First-principles data

Crystal  Space group  System  Functional  Remark  Result
orthorhombic Mg2SeS  Fmm2, No. 42  -  LDA  -  cell volume per atom 30 A^3/atom
cubic Cs2NaScH6(110) surface  Fm-3m, No. 225  12.5 Å thick film  HSE06  -  EA 1.7 eV
LaPd2GeSb  Cmme  Si substituting for Ge, 1 in 6  vdW-DF-C09  doubtful: it includes the strain energy of another functional's geometry  substitution energy E_sub -0.1 eV
orthorhombic TaNi2Si2  Fmmm, No. 69  -  HSE06  -  cell volume per atom 13 A^3/atom